Task: estimate the MACE-MPA-0 (machine-learned potential) result for Ti4MoCu3 [P4/mmm].
Answer: single-crystal elastic constant C44 55.01 GPa, polycrystalline Poisson's ratio ν (Hill average) 0.342, longitudinal sound velocity vl (polycrystalline) 5.301 km s⁻¹, transverse elastic wave velocity in the polycrystal 2.598 km s⁻¹ and Debye temperature derived from elastic moduli 352.9 K

Task: estimate the BEEF-vdW result for TlRhS2 [R3m].
Answer: single-crystal elastic constant C44 15.57 GPa, polycrystalline Poisson's ratio ν (Hill average) 0.328, longitudinal sound velocity vl (polycrystalline) 3.595 km s⁻¹, transverse elastic wave velocity in the polycrystal 1.820 km s⁻¹ and Debye temperature derived from elastic moduli 219.1 K

Task: estimate the PET-MAD-S 1.6 (machine-learned potential) result for CaPdSnGe [R3m].
Answer: single-crystal elastic constant C44 14.43 GPa, polycrystalline Poisson's ratio ν (Hill average) 0.407, longitudinal sound velocity vl (polycrystalline) 3.623 km s⁻¹, transverse elastic wave velocity in the polycrystal 1.433 km s⁻¹ and Debye temperature derived from elastic moduli 168.1 K

Task: estimate the MACE-MPA-0 (machine-learned potential) result for Lu3PtAu2 [P4/mmm].
Answer: single-crystal elastic constant C44 41.34 GPa, polycrystalline Poisson's ratio ν (Hill average) 0.314, longitudinal sound velocity vl (polycrystalline) 3.268 km s⁻¹, transverse elastic wave velocity in the polycrystal 1.704 km s⁻¹ and Debye temperature derived from elastic moduli 204.7 K

Task: estimate the HISS result for Sc2PdCu [Fm-3m].
Answer: single-crystal elastic constant C44 40.06 GPa, polycrystalline Poisson's ratio ν (Hill average) 0.333, longitudinal sound velocity vl (polycrystalline) 5.076 km s⁻¹, transverse elastic wave velocity in the polycrystal 2.542 km s⁻¹ and Debye temperature derived from elastic moduli 325.5 K

Q: What does DFT-r2SCAN give for Hg3S2Se [R3m]?
A: The single-crystal elastic constant C44 is 11.84 GPa, the polycrystalline Poisson's ratio ν (Hill average) is 0.383, the longitudinal sound velocity vl (polycrystalline) is 3.118 km s⁻¹, the transverse elastic wave velocity in the polycrystal is 1.359 km s⁻¹ and the Debye temperature derived from elastic moduli is 152.0 K.

Task: estimate the DFT-r2SCAN result for ScTe4 [P4/mcc].
Answer: single-crystal elastic constant C44 11.10 GPa, polycrystalline Poisson's ratio ν (Hill average) 0.212, longitudinal sound velocity vl (polycrystalline) 2.943 km s⁻¹, transverse elastic wave velocity in the polycrystal 1.780 km s⁻¹ and Debye temperature derived from elastic moduli 184.1 K

Task: estimate the vdW-DF2 result for TaHfW2 [Fm-3m] (lattice fixed to that of TaNbW2).
Answer: single-crystal elastic constant C44 74.61 GPa, polycrystalline Poisson's ratio ν (Hill average) 0.359, longitudinal sound velocity vl (polycrystalline) 4.344 km s⁻¹, transverse elastic wave velocity in the polycrystal 2.034 km s⁻¹ and Debye temperature derived from elastic moduli 260.0 K

Q: What does MACE-MPA-0 (machine-learned potential) give for Pt2GeSi2 [P63/mmc]?
A: The single-crystal elastic constant C44 is 48.96 GPa, the polycrystalline Poisson's ratio ν (Hill average) is 0.379, the longitudinal sound velocity vl (polycrystalline) is 4.523 km s⁻¹, the transverse elastic wave velocity in the polycrystal is 1.995 km s⁻¹ and the Debye temperature derived from elastic moduli is 262.2 K.

Q: What does MACE-MPA-0 (machine-learned potential) give for Cd2HgZnS4 [R3m]?
A: The single-crystal elastic constant C44 is 13.99 GPa, the polycrystalline Poisson's ratio ν (Hill average) is 0.356, the longitudinal sound velocity vl (polycrystalline) is 3.816 km s⁻¹, the transverse elastic wave velocity in the polycrystal is 1.804 km s⁻¹ and the Debye temperature derived from elastic moduli is 206.9 K.

Task: estimate the DFT-r2SCAN result for MoGe2 [P6222].
Answer: single-crystal elastic constant C44 112.7 GPa, polycrystalline Poisson's ratio ν (Hill average) 0.230, longitudinal sound velocity vl (polycrystalline) 6.109 km s⁻¹, transverse elastic wave velocity in the polycrystal 3.619 km s⁻¹ and Debye temperature derived from elastic moduli 483.5 K

Task: estimate the DFT-r2SCAN result for Fe2Al3 [I4/mmm].
Answer: single-crystal elastic constant C44 149.4 GPa, largest atomic spin magnetic moment 0.057 Bohr magnetons, polycrystalline Poisson's ratio ν (Hill average) 0.019, longitudinal sound velocity vl (polycrystalline) 6.410 km s⁻¹, transverse elastic wave velocity in the polycrystal 4.489 km s⁻¹ and Debye temperature derived from elastic moduli 632.2 K

Task: estimate the MACE-MPA-0 (machine-learned potential) result for Ti2Ni5 [R-3m].
Answer: single-crystal elastic constant C44 39.50 GPa, polycrystalline Poisson's ratio ν (Hill average) 0.382, longitudinal sound velocity vl (polycrystalline) 5.435 km s⁻¹, transverse elastic wave velocity in the polycrystal 2.372 km s⁻¹ and Debye temperature derived from elastic moduli 345.7 K

Q: What does SevenNet-0 (machine-learned potential) give for BaCo4O7 [P63/m] (remark: not the ground state)?
A: The single-crystal elastic constant C44 is 24.41 GPa, the polycrystalline Poisson's ratio ν (Hill average) is 0.335, the longitudinal sound velocity vl (polycrystalline) is 4.718 km s⁻¹, the transverse elastic wave velocity in the polycrystal is 2.353 km s⁻¹ and the Debye temperature derived from elastic moduli is 338.1 K.

Q: What does Stillinger-Weber (force field) give for Cd2ZnTe3 [P3m1]?
A: The single-crystal elastic constant C44 is 16.96 GPa, the polycrystalline Poisson's ratio ν (Hill average) is 0.311, the longitudinal sound velocity vl (polycrystalline) is 3.554 km s⁻¹, the transverse elastic wave velocity in the polycrystal is 1.862 km s⁻¹ and the Debye temperature derived from elastic moduli is 195.4 K.

Q: What does MACE-MPA-0 (machine-learned potential) give for In2PbMnCl6 [R-3]?
A: The single-crystal elastic constant C44 is 10.09 GPa, the polycrystalline Poisson's ratio ν (Hill average) is 0.349, the longitudinal sound velocity vl (polycrystalline) is 2.986 km s⁻¹, the transverse elastic wave velocity in the polycrystal is 1.438 km s⁻¹ and the Debye temperature derived from elastic moduli is 154.2 K.

Q: What does rigid-ion Morse (force field) give for BaSrAl4O8 [P-31m]?
A: The single-crystal elastic constant C44 is 47.27 GPa, the polycrystalline Poisson's ratio ν (Hill average) is 0.298, the longitudinal sound velocity vl (polycrystalline) is 6.140 km s⁻¹, the transverse elastic wave velocity in the polycrystal is 3.296 km s⁻¹ and the Debye temperature derived from elastic moduli is 465.6 K.

Task: estimate the MACE-MPA-0 (machine-learned potential) result for VWTa2C4 [R-3m].
Answer: single-crystal elastic constant C44 204.8 GPa, polycrystalline Poisson's ratio ν (Hill average) 0.293, longitudinal sound velocity vl (polycrystalline) 6.678 km s⁻¹, transverse elastic wave velocity in the polycrystal 3.610 km s⁻¹ and Debye temperature derived from elastic moduli 548.1 K

Task: estimate the MEAM (force field) result for Cr3Ni2 [P4/mmm].
Answer: single-crystal elastic constant C44 144.2 GPa, polycrystalline Poisson's ratio ν (Hill average) 0.288, longitudinal sound velocity vl (polycrystalline) 6.386 km s⁻¹, transverse elastic wave velocity in the polycrystal 3.484 km s⁻¹ and Debye temperature derived from elastic moduli 512.7 K

Task: estimate the MACE-MPA-0 (machine-learned potential) result for Ta6FeBi2 [P-62m].
Answer: single-crystal elastic constant C44 84.21 GPa, polycrystalline Poisson's ratio ν (Hill average) 0.359, longitudinal sound velocity vl (polycrystalline) 4.016 km s⁻¹, transverse elastic wave velocity in the polycrystal 1.884 km s⁻¹ and Debye temperature derived from elastic moduli 238.3 K

Q: What does SevenNet-l3i5 (machine-learned potential) give for TmCuGe [P63mc]?
A: The single-crystal elastic constant C44 is 50.52 GPa, the polycrystalline Poisson's ratio ν (Hill average) is 0.307, the longitudinal sound velocity vl (polycrystalline) is 4.057 km s⁻¹, the transverse elastic wave velocity in the polycrystal is 2.141 km s⁻¹ and the Debye temperature derived from elastic moduli is 270.3 K.

Task: estimate the PET-OMat-S (machine-learned potential) result for CoNi2CuSn4 [P3m1].
Answer: single-crystal elastic constant C44 59.90 GPa, polycrystalline Poisson's ratio ν (Hill average) 0.339, longitudinal sound velocity vl (polycrystalline) 4.286 km s⁻¹, transverse elastic wave velocity in the polycrystal 2.118 km s⁻¹ and Debye temperature derived from elastic moduli 271.1 K

Q: What does PET-OMat-S (machine-learned potential) give for AlGa4Sb3As2 [R3m]?
A: The single-crystal elastic constant C44 is 27.57 GPa, the polycrystalline Poisson's ratio ν (Hill average) is 0.244, the empirically estimated Vickers hardness is 4.598 GPa, the longitudinal sound velocity vl (polycrystalline) is 4.266 km s⁻¹, the transverse elastic wave velocity in the polycrystal is 2.482 km s⁻¹ and the Debye temperature derived from elastic moduli is 271.4 K.

Task: estimate the DFT-r2SCAN result for SnGeSi10 [P3m1].
Answer: single-crystal elastic constant C44 55.21 GPa, polycrystalline Poisson's ratio ν (Hill average) 0.225, empirically estimated Vickers hardness 8.864 GPa, longitudinal sound velocity vl (polycrystalline) 7.361 km s⁻¹, transverse elastic wave velocity in the polycrystal 4.383 km s⁻¹ and Debye temperature derived from elastic moduli 520.5 K